When RuCoNi2 [F-43m] (with the lattice vectors of MnCoNi2) is calculated with GGA-PBEsol, the net magnetic moment is 0.8 μB per atom.
When Mn6AlSi [Pm-3] (on the lattice of Mo6AlSi) is calculated with GGA-PBE, the net magnetic moment is 2.4 μB per atom.